Crystal  Symmetry  Case  Functional  Density of states within about 0.4 eV of the Fermi level [states/eV per atom]
LiPd  P-6m2  neutral Pd vacancy, 36-atom cell  rSCAN  0.299
MgHfB4  Pmmm  neutral Mg-on-Hf antisite, 24-atom cell  r2SCAN  0.174
rhombohedral NiCuAl$_5$  R3m, #160  In$_\text{Al}$ defect (site 3 of 5), 1/20 substitution  r²SCAN+SOC  0.362
SnPtTe4  P2/m  neutral Sn-on-Pt antisite, 24-atom cell  PBE+D3(BJ)  0.433